First-principles data

HISS predicts that H interstitial in low-density amorphous InGaZnO$_{4}$ (5.53 g/cm³) (168-atom sample no. 2) (remark: a learned potential made the glass; not checked against measurements) has a (+1/-1) CTL below the CBM (minimum-energy site for each charge, hydridic H only at -1) of -0.53 eV and an energy separation E$_{C}$ − E$_{T}$ for the +1/-1 transition between the lowest-energy sites of the two charge states of -0.32 eV.

r²SCAN+rVV10 gives a 4-atom Co cluster on TiN(111), with a full layer of F in the places of the next N (lowest form found, unreacted with the surface) (remark: this method missed its lab check; rests on an intact structure that is metastable against reacting with the surface; an idealized termination; the reference is hcp Co, though this method puts fcc lower) an energy per atom relative to the bulk metal of 2.87 eV.

harmonic transition-state theory on r²SCAN+rVV10//rev-vdW-DF2 predicts that the reaction CH2CN* + O* → CHCN* + OH* on W(110) (remark: the same calculation in rev-vdW-DF2 missed its lab check on barriers) has a 200 °C forward rate constant per site at unit coverages, log10(k/s⁻¹) of -5.4, a 300 °C forward rate constant per site at unit coverages, log10(k/s⁻¹) of -2.2, a 400 °C forward rate constant per site at unit coverages, log10(k/s⁻¹) of 0.0 and a log10 of the site-normalized backward rate constant in s⁻¹ at unit coverages, 300 °C of 6.1.

LC-ωPBE-D3(BJ)/SMD//B3LYP-D4 with no outer waters and a literature proton hydration energy predicts that the aqueous-phase deprotonation reaction [VO(H$_{2}$O)$_{5}$]²⁺ → [VO(OH)(H$_{2}$O)$_{4}$]⁺ + H⁺ (remark: the same calculation in ωB97M-V/SMD missed its lab check; the method's mean absolute error on like measurements is 4.1 log units) has a −log₁₀ K$_{a}$ (T = 25 °C) of 1.7.

optB88-vdW//r²SCAN+rVV10 gives the reaction O-H* + HfCl4 → O-HfCl3* + HCl at a full inhibitor layer of butanal (bound by butanal + H* → C4H9O*; 3.0 per nm²) on hydroxylated m-ZrO$_{2}$($\bar{1}$11) slab carrying 4.5 bridging OH per nm² (1.33 nm² cell) (remark: not checked against measurements; a lower path may exist; from a constrained structure, not a true saddle; the top may be a constrained point on the way into the layer) a saddle-point energy relative to the isolated reactants of -0.10 eV and a ΔE$_{TS}$, inhibited minus uninhibited surface, each at its best site of 2.00 eV.

r²SCAN + SOC predicts that Heusler Ni$_{2}$HfAl (r2SCAN structure) has a ballistic conductance per unit area across the (001) plane of 0.663 ×10¹⁵ S/m², a ballistic conductance per unit area across the (110) plane of 0.761 ×10¹⁵ S/m² and a ballistic conductance per unit area across the (111) plane of 0.821 ×10¹⁵ S/m².

rev-vdW-DF2 on r²SCAN+rVV10 geometries gives one H2 molecule on free-standing graphene with a single C vacancy (remark: r2SCAN+rVV10 missed its lab check on the few such cases measured; the molecule can also react with the sheet) a physisorption energy E$_{phys}$ (negative if exothermic) of -0.055 eV.

HSE06+rVV10 on r²SCAN+rVV10 geometries gives In adatom on free-standing 1H-WSe$_{2}$ monolayer with a WSe_3 vacancy cut from the upper face, one W removed with three of its Se neighbours (remark: the same calculation in r2SCAN+rVV10 missed its lab check) a binding energy at the most stable site, relative to the free atom (positive = bound) of 2.90 eV, an energy at the penetration transition state, referenced to the free atom of -2.33 eV, an energy at the global minimum site vs. adatom on the pristine sheet of -2.02 eV and an energy relative to an adatom on the pristine sheet at the transition state for passing through of -1.45 eV.